At the TM level, the (0001) surface of VPt3 (P63/mmc) (8.9 Å film) shows a net magnetic moment μ of 0.20 μB per atom. According to MS1, VMoF6 (P4/mmm) has a net magnetic moment μ of 0.62 μB per atom. According to OFR2, AuCrTe2 (R-3m) has a net magnetic moment μ of 0.75 μB per atom. According to HSE06, Ti4MnSe8 (F-43m) has a net magnetic moment μ of 0.54 μB per atom.